orthorhombic ScZr3 (Pmm2), constrained to the YZr3 lattice | GGA-PBEsol | electron-phonon coupling constant λ: 0.395 | electrons' mean free path at 300 K: 4.370 nm
monoclinic Al3Ca2InO8 (Pm) | LDA | volume: 10.9 Å³/atom
rhombohedral AuClRb2 (R-3m) | TPSS | calculated band gap: 2.98 eV
Ca3PbSe4 (Pmmm) | MS-PBEl | calculated smallest direct gap: 2.100 eV
LiScNiSi (F-43m) | HSE | calculated smallest direct gap: 1.352 eV | hole mass (harmonic mean over directions): 0.314 m_e
orthorhombic AgAuBi2In2 (F222) | MS0 | volume: 24.0 Å³/atom
hexagonal Ga5IrZr3 (P-62m) | r²SCAN | volume: 17.3 Å³/atom
yavapaiite-type BaGeO8P2 (C2/m) | HSE | calculated band gap: 6.61 eV
tetragonal CdSc2Zr2 (I4/mmm) | GGA-PBEsol | resistivity at 300 K: 60.9 μΩ cm
tetragonal AgAu2Zn (P4/mmm) | MS-B86bl | volume: 16.3 Å³/atom
cubic AgAsF6Rb2 (Fm-3m) | r2SCAN+D3(BJ)-ATM | lowest optical phonon at the zone centre (negative if imaginary): -48.50 cm⁻¹ | mean electronic relative permittivity: 2.859 | long-wavelength refractive index (mean over directions): 1.691 | birefringence (extraordinary less ordinary index): 0.000
monoclinic Bi2FO4Tl (C2/m), constrained to the Bi2InO4F lattice | r2SCAN+D3(BJ) | calculated band gap: 2.08 eV
tetragonal NbPdPtTi3 (I4/mmm) | r²SCAN | density of states within about 0.4 eV of the Fermi level: 1.096 states/eV per atom | highest zone-centre vibration of the computed cell: 284.4 cm⁻¹
LaYTe2F2 (P2/m) | HSE | calculated band gap: 1.24 eV
Ga4TeS3H4 (P1) | PBEsol+D3(BJ) (remark: doubtful: it relaxed to a cell whose proportions differ from the given one's by over 8%) | formation energy: -0.37 eV/atom
In4GaAl3Sb8 (P-4m2) | HSE | calculated band gap: 0.94 eV